formula & case & method & remark & result \\
\hline
amorphous oxide with a metal composition of In:Ga:Zn = 4:1:1 & O atom (of a hydroxyl; neighbours In at 2.28 Å (which has 6 O), In at 2.41 Å (6 O), In at 2.48 Å (6 O); H at 0.965 Å; 0.97 Å from the defect) at interstitial H (charge +1; as a hydroxyl; nearest metals In at 2.7 Å, Zn at 2.7 Å, Zn at 2.8 Å, In at 2.8 Å and In at 2.9 Å) & LAK with a full core hole on r2SCAN geometries & such values missed their lab check; a learned potential made the glass & shift of the onset of the O K-edge absorption (relative to the same atom without the defect) 1.64 eV; shift of the centroid of the O K-edge absorption (relative to the same atom without the defect) 1.01 eV \\
GaP & arsenic on the gallium site, most stable geometry for each charge state & DD-r2SCAN & the same atoms are lower as another defect; not checked against measurements & isotropic principal value of the elastic dipole (positive if it expands the crystal) (charge +2, Fermi level at the valence band top) 2.4 eV \\
Si₄O₅N₂ in the amorphous state & reaction Si-N + HCl → Si-Cl + H-N of one molecule with one Si-N bond, one bond picked for low TS energy, r = 1.75 Å, attacked Si coordination: 2 O + 2 N, leaving N coordination: 3 Si (115°, 129° to the bond) & PBE0-D3(BJ) on r2SCAN+rVV10 geometries & a learned potential made the glass; the attacked bond doesn't fully break & calculated gap of the cell at Γ (at the transition state) 6.01 eV; calculated gap of the cell at Γ (in the product) 6.67 eV \\
amorphous In-Ga oxide (In:Ga = 2:1) & O atom (bonded to 2 In and 1 Ga at 1.86 to 2.15 Å), defect-free, quenched sample 3 & HSE06 on r2SCAN geometries & such values missed their lab check; a learned potential made the glass & quadrupole coupling C_Q of ¹⁷O 6.40 MHz \\